Simulation summary

Task: estimate the PBEsol+D3 result for rhombohedral SrMgSe2 in R-3m, rhombohedral (remark: without LO-TO splitting).
Answer: maximum zone-center phonon frequency (no LO-TO splitting) 268 cm^-1

Task: estimate the SevenNet-l3i5 (machine-learned potential) result for BaRhO6I in P312 (remark: without LO-TO splitting).
Answer: maximum zone-center phonon frequency (no LO-TO splitting) 605 cm^-1